Calculated properties

r2SCAN+rVV10 gives a short-circuited RuO2(100)/Hf0.5Zr0.5O2(001)/RuO2(100) capacitor with a polar Pca2_1 film and O-terminated electrodes (8 cation planes thick, ordered alloy, rutile RuO2 strained to fit the film, abrupt single-domain model, polarization counted from cubic fluorite, with 1/2 H added for each outermost cation at its top interface, polarized toward the top interface, at the interface that the polarization points toward) (remark: not checked against measurements; an electrode reconstructed; the film reconstructed here) an interfacial Zr–O contact density (Zr in the film, O in the electrode) of 7.6 per nm², a shortest Zr(film)–O(electrode) distance of 2.03 angstrom, an average Zr(film)–O(electrode) bond length of 2.25 angstrom, an interfacial Hf–O contact density (Hf in the film, O in the electrode) of 6.3 per nm², a shortest Hf(film)–O(electrode) distance of 2.06 angstrom and an average Hf(film)–O(electrode) bond length of 2.13 angstrom.